Compound & System & Theory & Remark & E_seg vs. substitutional solute in bulk Mo (E_seg < 0: segregation favored) [eV] \\
\hline
Cl at the Σ3 (111)[1-10] symmetric tilt grain boundary of bcc Mo & solute on the most highly compressed Mo site, 0.69 nm² of boundary per solute atom & r²SCAN & this method missed its lab check & -1.93 \\